formula, space group, functional, result
Sc5 Zn1, C2/m, DFT (r2SCAN), minimum scandium–zinc bond distance d_min 2.81 angstrom; NN Sc–Sc separation 3.06 angstrom
As1 Bi1 In2, P-4m2, r2SCAN+rVV10, minimum indium–arsenic bond distance d_min 2.69 angstrom; minimum indium–bismuth bond distance d_min 2.86 angstrom
Pd3 Ti1 Zr2, Cmmm, DFT (r2SCAN), minimum titanium–palladium bond distance d_min 2.59 angstrom; minimum zirconium–palladium bond distance d_min 2.82 angstrom
Ag15 Al4 In1, P4/mmm, DFT (r2SCAN), minimum silver–aluminum bond distance d_min 2.86 angstrom; minimum silver–indium bond distance d_min 2.88 angstrom
Al1 Cr1 F6 Ga1, C2, r2SCAN+U, minimum aluminum–fluorine bond distance d_min 1.79 angstrom; minimum chromium–fluorine bond distance d_min 2.00 angstrom; minimum gallium–fluorine bond distance d_min 2.34 angstrom
As1 Gd1 Pd5, P4/mmm, DFT (r2SCAN), minimum palladium–arsenic bond distance d_min 2.52 angstrom; minimum gadolinium–palladium bond distance d_min 2.90 angstrom
As4 Ca3 Si1, Pnma, DFT (r2SCAN), minimum silicon–arsenic bond distance d_min 2.27 angstrom; minimum calcium–arsenic bond distance d_min 2.90 angstrom
Hf1 Pd4 Zn3, Pmma, DFT (r2SCAN), minimum palladium–zinc bond distance d_min 2.67 angstrom; minimum hafnium–palladium bond distance d_min 2.74 angstrom
Cl4 K2 Li1 Rb1, Cmcm, r2SCAN+rVV10, minimum lithium–chlorine bond distance d_min 2.32 angstrom; minimum potassium–chlorine bond distance d_min 3.00 angstrom; minimum rubidium–chlorine bond distance d_min 3.36 angstrom
GeNbS2, P63/mmc, DFT (r2SCAN), minimum niobium–sulfur bond distance d_min 2.46 angstrom; minimum germanium–sulfur bond distance d_min 2.62 angstrom
Ag3 Au1 Pd2, Cmmm, DFT (r2SCAN), minimum palladium–silver bond distance d_min 2.82 angstrom; minimum silver–gold bond distance d_min 2.85 angstrom
Bi1 P1 Pb1 Sr2, P2_1/m, r2SCAN+rVV10, minimum lead–phosphorus bond distance d_min 2.63 angstrom; minimum strontium–phosphorus bond distance d_min 2.93 angstrom; minimum lead–bismuth bond distance d_min 3.17 angstrom
AlPO4, Cmcm, DFT (r2SCAN), minimum phosphorus–oxygen bond distance d_min 1.51 angstrom; minimum aluminum–oxygen bond distance d_min 1.81 angstrom
Al2 Cu3 Se6, I-42d, DFT (r2SCAN), minimum copper–selenium bond distance d_min 2.35 angstrom; minimum aluminum–selenium bond distance d_min 2.37 angstrom
Fe1 O1 S1 Sr1, P2_1/m, DFT (r2SCAN), minimum iron–oxygen bond distance d_min 2.01 angstrom; minimum iron–sulfur bond distance d_min 2.41 angstrom; minimum strontium–oxygen bond distance d_min 2.69 angstrom
Na1 Rb2 S4 Ta1, P-1, r2SCAN+rVV10, minimum tantalum–sulfur bond distance d_min 2.25 angstrom; minimum sodium–sulfur bond distance d_min 2.73 angstrom; minimum rubidium–sulfur bond distance d_min 3.25 angstrom
B5 Li1 Na2 O14 P2, P2_1/m, DFT (r2SCAN), minimum boron–oxygen bond distance d_min 1.35 angstrom; minimum phosphorus–oxygen bond distance d_min 1.49 angstrom; minimum lithium–oxygen bond distance d_min 1.90 angstrom; minimum sodium–oxygen bond distance d_min 2.29 angstrom
Ca1 Si4 Sr1, P-3m1, DFT (r2SCAN), NN Si–Si separation 2.41 angstrom; minimum calcium–silicon bond distance d_min 3.04 angstrom; minimum strontium–silicon bond distance d_min 3.16 angstrom
Al2 Cu15 Y2, R-3m, DFT (r2SCAN), NN Cu–Cu separation 2.45 angstrom; minimum copper–aluminum bond distance d_min 2.57 angstrom; minimum yttrium–copper bond distance d_min 2.99 angstrom
Br8 Pb1 Pu1 Rb2, P2/m, r2SCAN+rVV10, minimum plutonium–bromine bond distance d_min 2.74 angstrom; minimum lead–bromine bond distance d_min 2.91 angstrom; minimum rubidium–bromine bond distance d_min 3.29 angstrom
Zr4AlSnN2, P-6m2, DFT (r2SCAN), minimum zirconium–nitrogen bond distance d_min 2.27 angstrom; minimum zirconium–aluminum bond distance d_min 2.99 angstrom; minimum zirconium–tin bond distance d_min 3.06 angstrom
Ge6 Mo1 Nb2, C222, DFT (r2SCAN), NN Ge–Ge separation 2.64 angstrom; minimum molybdenum–germanium bond distance d_min 2.64 angstrom; minimum niobium–germanium bond distance d_min 2.67 angstrom
Ga2 Mg1 Ni3, P6_3/mmc, DFT (r2SCAN), minimum nickel–gallium bond distance d_min 2.37 angstrom; minimum magnesium–nickel bond distance d_min 2.68 angstrom
C1 O5 Sc6, C2/m, DFT (r2SCAN), minimum scandium–carbon bond distance d_min 2.19 angstrom; minimum scandium–oxygen bond distance d_min 2.24 angstrom
NiGeP, P21/c, DFT (r2SCAN), minimum nickel–phosphorus bond distance d_min 2.24 angstrom; minimum germanium–phosphorus bond distance d_min 2.37 angstrom
Cs3 I5 Mn1, I4/mcm, r2SCAN+U+rVV10, minimum manganese–iodine bond distance d_min 2.70 angstrom; minimum cesium–iodine bond distance d_min 3.76 angstrom
Cs3K2AgBi2, R-3m, r2SCAN+rVV10, minimum silver–bismuth bond distance d_min 2.76 angstrom; minimum potassium–bismuth bond distance d_min 3.65 angstrom; minimum cesium–silver bond distance d_min 3.72 angstrom; minimum cesium–potassium bond distance d_min 3.90 angstrom
Ag6 Cs4 S5, P31m, r2SCAN+rVV10, minimum silver–sulfur bond distance d_min 2.36 angstrom; minimum cesium–sulfur bond distance d_min 3.44 angstrom
Br1 F2 Rb1, P6_3/mmc, DFT (r2SCAN), minimum bromine–fluorine bond distance d_min 1.98 angstrom; minimum rubidium–fluorine bond distance d_min 2.83 angstrom
In4 Mg2 Sc1 Sr1, R-3m, DFT (r2SCAN), minimum magnesium–indium bond distance d_min 2.92 angstrom; minimum scandium–indium bond distance d_min 3.06 angstrom; minimum strontium–indium bond distance d_min 3.50 angstrom
Cr2 Fe1 O24 P6 Ti3, P1, r2SCAN+U, minimum phosphorus–oxygen bond distance d_min 1.48 angstrom; minimum titanium–oxygen bond distance d_min 1.86 angstrom; minimum iron–oxygen bond distance d_min 2.00 angstrom; minimum chromium–oxygen bond distance d_min 2.07 angstrom
FeRh4ZnGa2, P4/mmm, DFT (r2SCAN), minimum iron–rhodium bond distance d_min 2.58 angstrom; minimum rhodium–gallium bond distance d_min 2.58 angstrom; minimum rhodium–zinc bond distance d_min 2.59 angstrom